Computed values

With DFT-LDA, we obtain for Ba₂SrSb₂ in P3̄m1 (remark: doubtful: the gap is so narrow that the bands may be inverted) a conduction-band effective mass of 0.38 m_e. With DFT-LDA, we obtain for Mo₃S₃Se₂Te in Cm (remark: doubtful) a conduction-band effective mass of 0.66 m_e. Calculations on LaNiSb in F-43m with LDA (VWN) yield a conduction-band effective mass of 0.52 m_e. Calculations on Pb₂CdSnSe₄ in R3̄m with r²SCAN yield a conduction-band effective mass of 0.15 m_e.